| formula | system | method | remark | adsorption energy of the reactant in the initial state, negative when bound [eV] | ΔE_rxn (separated reactants → product) [eV] |
|---|---|---|---|---|---|
| Si(100)-(2×1), with one F on each dimer atom | etch step (*Ge)2SiF2 + HF(g) → (*Ge)SiF3 + *GeH (HF breaking the Si-Ge back bond; once the site has reacted with 1 F2; Ge in place of three of the site's Si neighbours), 1.18 nm² cell | HSE06-D3(BJ)//r²SCAN+rVV10 with a ωB97M-V cluster correction | not checked against measurements | -0.29 | -1.09 |